{"formula": "NaMnO2", "sg": "P-1", "xc": "SCAN", "magnetic moment [Bohr magnetons per atom]": 0.0}
{"formula": "VNbO₄", "sg": "Cmmm, #65", "case": "+3% isotropic strain within the (001) plane", "xc": "HSEsol", "magnetic moment [Bohr magnetons per atom]": 0.3}